First-principles data

bare β-Ga2O3(010), reaction MoO2Cl2 → MoO2Cl* + Cl* (dissociative adsorption), 1.37 nm² cell
functional: ωB97M-V//r2SCAN+rVV10
remark: not checked against measurements
energy of adsorption before reaction, with negative values for bound states: -3.24 eV
reaction energy relative to the separated reactants: -3.43 eV
reaction energy at the most stable site found, from separated reactants to product: -4.62 eV

α-cristobalite SiO2(101) at a single-silanol coverage of 4.9 groups/nm², etch step (*O)SiF3 + PF5(g) → *OPF4 + SiF4(g) (PF5 breaking the last Si-O back bond; once the site has reacted with 2 HF), simulation box with 1.63 nm² in-plane area
functional: rev-vdW-DF2//r2SCAN+rVV10
remark: not checked against measurements
energy change on adsorption of the intact reactant (negative if bound): -0.27 eV
ΔE (separated reactants → separated products): -0.19 eV
energy change on forming the adsorbed products from the separated reactants: -0.37 eV
desorption energy E_des of the volatile product: 0.19 eV

H-covered Si(001)-2×1, strained by −3.0% in its plane, reaction PH3(g) + H* → PH2* + H2(g) (exchange with a surface group; the two bonds swap partners) at a surface Si atom, 2.22 nm² cell
functional: HSE06-D3(BJ)//r2SCAN+rVV10
remark: not checked against measurements
energy of adsorption before reaction, with negative values for bound states: -0.27 eV
ΔE_rxn from the separated reactants to the separated products: -0.36 eV
pre-desorption reaction energy, from separated reactants to adsorbed products: -0.39 eV
desorption energy E_des (gaseous product): 0.03 eV

H-terminated Si0.5Ge0.5(001)-(2×1) at the in-plane lattice parameter of Si (−2.0% strain), reaction GeH4(g) + H* → GeH3* + H2(g) (exchange with a surface group; the molecule's Ge atom gives one of its own H atoms to the leaving group, and takes the surface's) at a surface Si atom, slab model with a 2.36 nm² lateral cell
functional: RPBE//r2SCAN+rVV10
remark: not checked against measurements; one random arrangement of the alloy
energy of adsorption before reaction, with negative values for bound states: 0.18 eV
ΔE_rxn from the separated reactants to the separated products: -0.10 eV
pre-desorption reaction energy, from separated reactants to adsorbed products: 0.00 eV
desorption energy E_des (gaseous product): -0.10 eV

H-terminated 4H-SiC(11-20), reaction SiH2(g) + H* → SiH3* (insertion in a surface bond) at a surface Si atom, slab model with a 1.07 nm² lateral cell
functional: ωB97M-V//r2SCAN+rVV10
remark: not checked against measurements; a structure isn't fully relaxed
energy of adsorption before reaction, with negative values for bound states: -0.86 eV
reaction energy relative to the separated reactants: -2.36 eV

β-Si3N4(0001) surface with 6.0 NH2/nm² and 6.0 NH/nm², reaction N-H* + Hf(NMe2)4 → N-Hf(NMe2)3* + HNMe2 (first ligand exchange), slab model with a 1.50 nm² lateral cell
functional: r2SCAN+rVV10
remark: not checked against measurements
energy of adsorption before reaction, with negative values for bound states: -0.92 eV
ΔE_rxn from the separated reactants to the separated products: -0.65 eV
pre-desorption reaction energy, from separated reactants to adsorbed products: -0.77 eV
desorption energy E_des (gaseous product): 0.12 eV

Ge(100)-(2×1):H with one H per dimer atom, etch step (*Ge)2(*GeH)GeH + H2O(g) → (*Ge)2(*GeH)Ge(OH) + H2(g) (H2O replacing H), simulation box with 1.28 nm² in-plane area
functional: rev-vdW-DF2//r2SCAN+rVV10
remark: not checked against measurements
energy change on adsorption of the intact reactant (negative if bound): -0.24 eV
ΔE (separated reactants → separated products): -0.04 eV
energy change on forming the adsorbed products from the separated reactants: -0.11 eV
desorption energy E_des of the volatile product: 0.07 eV

fluorinated wurtzite ZnO(10-10), with 11.9 F per nm², ligand transfer F* + BCl3 → Cl* + BFCl2, which hands Cl to a top Zn atom (originally bonded to 4 F and 1 O), 1.34 nm² cell
functional: HSE06-D3(BJ)//r2SCAN+rVV10
remark: not checked against measurements; the surface is metastable, as it has a lower form
energy of adsorption before the reaction step (negative if bound): -1.10 eV
ΔE_rxn (separated reactants → separated products): -1.19 eV
energy of the adsorbed product state with respect to the separated reactants: -1.56 eV
desorption energy of the product molecule: 0.38 eV

aminated monoclinic HfO2(001) with 3.8 nm⁻² of bridging NH2 and 3.8 nm⁻² of bridging OH, etch step *Hf + *NH2 + HF(g) → *Hf-F + NH3(g) (HF turning NH2 into NH3), periodic surface cell, 1.06 nm² in area
functional: rev-vdW-DF2//r2SCAN+rVV10
remark: not checked against measurements; the surface is metastable, as it has a lower form
energy of adsorption before the reaction step (negative if bound): -0.33 eV
ΔE_rxn (separated reactants → separated products): -0.32 eV
reaction energy ΔE = E(separated products) − E(separated reactants), best site found: -1.03 eV
energy of the adsorbed product state with respect to the separated reactants: -1.39 eV

amorphous InGaZnO4 with 6.9×10¹⁴ OH/cm², reaction O-H* + SiH3(NiPr2) → O-SiH3* + HNiPr2 (first ligand exchange), slab model with a 1.16 nm² lateral cell
functional: HSE06-D3(BJ)//r2SCAN+rVV10
remark: not checked against measurements; one patch of a glass that a learned potential made
energy of adsorption before reaction, with negative values for bound states: -0.99 eV
ΔE_rxn from the separated reactants to the separated products: -0.78 eV
E_rxn at the most stable site found (separated products vs. separated reactants): -0.96 eV

bare GaN(11-20), reaction SiH4(g) → SiH3* + H* (dissociative adsorption; SiH3 goes to the N atom and H to the Ga atom) at two bonded surface atoms (bare Ga and bare N), slab model with a 1.14 nm² lateral cell
functional: RPBE//r2SCAN+rVV10
remark: not checked against measurements
energy of adsorption before reaction, with negative values for bound states: 0.12 eV
reaction energy relative to the separated reactants: -0.92 eV

clean, fully strained Ge0.875Sn0.125(001)-2×1, lattice-matched in plane to Ge (strain −1.9%), reaction AsH3(g) → AsH2* + H* (dissociative adsorption) at the two atoms of one dimer (bare Ge and bare Ge), slab model with a 2.56 nm² lateral cell
functional: RPBE//r2SCAN+rVV10
remark: not checked against measurements; one random arrangement of the alloy
energy of adsorption before reaction, with negative values for bound states: -0.19 eV
reaction energy relative to the separated reactants: -0.99 eV

clean germanium (001) surface with a 2×1 reconstruction, reaction PH3(g) → PH2* + H* (dissociative adsorption; PH2 goes to the Ga atom and H to the Ge atom) at the two atoms of one dimer (bare Ge and bare Ga), slab model with a 2.56 nm² lateral cell
functional: HSE06-D3(BJ)//r2SCAN+rVV10
remark: not checked against measurements; the adsorbed state is at another site
energy of adsorption before reaction, with negative values for bound states: -1.14 eV

bare AlN(0001) with a (2×2) Al adatom reconstruction, reaction H2O(g) → OH* + H* (dissociative adsorption; OH goes to the Al rest atom and H to the Al adatom) at an adatom and the nearest rest atom (bare Al and bare Al), simulation box cross-sectional area: 1.00 nm2
functional: HSE06-D3(BJ)//r2SCAN+rVV10
remark: not checked against measurements
energy change on reactant adsorption (adsorbed minus separated): -1.83 eV
reaction energy relative to the separated reactants: -2.65 eV

clean GaAs(001) with the c(4×4)β reconstruction, reaction Zn(C2H5)2(g) → ZnC2H5* + C2H5* (dissociative adsorption) at the two atoms of one dimer (bare As and bare As), dimer at the centre of its block, simulation cell of 1.28 nm²
functional: HSE06-D3(BJ)//r2SCAN+rVV10
remark: not checked against measurements
energy of adsorption before reaction, with negative values for bound states: -0.77 eV

(0001)-oriented ruthenium with a clean surface, etch step O2(g) → 2 O (each on 3 Ru) (O2 breaking its O-O bond), periodic surface cell, 1.01 nm² in area
functional: rev-vdW-DF2//r2SCAN+rVV10
remark: not checked against measurements
energy of adsorption before the reaction step (negative if bound): -2.32 eV
reaction energy from the separated reactants to the product: -5.66 eV